First-principles data

formula & functional & remark & reaction energy of formation from gaseous SiH₄ and gaseous H₂ [eV] \\
\hline
atomic Si adsorbed on Si/Ti-terminated C54-TiSi2(131) (axes a < b < c) & RPBE//rev-vdW-DF2 & the same calculation in rev-vdW-DF2 missed its lab check & -0.61 \\